Calculated properties

ZnLa2SiO6 (P4/mmm) by HSEsol => calculated lowest direct bandgap 4.182 eV
Bi3Sr4 (I-43d), uniaxial strain ∥ [111]: -1.2% by PBE (remark: doubtful) => D(E) averaged from about 0.4 eV below to about 0.4 eV above EF 0.553 states/eV per atom
MnSe (R-3m), at 4 GPa by PBE => a 3.755 Å, c lattice constant 9.156 Å, crystallographic density Dx 5.967 g/cm^3, ⟨dNN⟩ 2.651 Å, shortest Se–neighbor distance in the first coordination shell 2.651 Å, maximum distance from Se to its first-shell neighbors 2.651 Å; vs experiment: MnSe (cubic, Fm-3m) at ambient pressure: density 5.59 g/cm³ (288 K)
BiSb3S6, freestanding sheet, uniaxial strain εyy = +2%, y in-plane and ⊥ shortest lattice vector by LDA (remark: doubtful) => VBM depth below vacuum 5.64 eV
Sn2AuCu2Ag (I4mm) by PET-MAD-S 1.6 (machine-learned potential) => polycrystalline shear modulus in the Voigt-Reuss-Hill approximation 24.15 GPa, modulus of elasticity (Hill average) 66.17 GPa, elastic stiffness constant C11 107.5 GPa, elastic stiffness constant C12 56.34 GPa, elastic stiffness constant C13 76.76 GPa, elastic stiffness constant C33 154.2 GPa
CoCuCs2F6 (Fm-3m) by PBEsol => net magnetic moment μ 0.27 μB/atom
ordered NaCl0.2Br0.8 (I4/mmm) by SevenNet-l3i5 (machine-learned potential) => average volume per atom 26.7 Å^3/atom
ordered CdS0.5Se0.5 (R3m), (0001) in-plane biaxial strain of +1.5% by vdW-DF => average volume per atom 30.3 Å^3/atom